Computed values

According to PBEsol, the (010) surface of SnGeO4 (Cmmm) (13.1 Å film) has a surface energy of 1.11 J m⁻².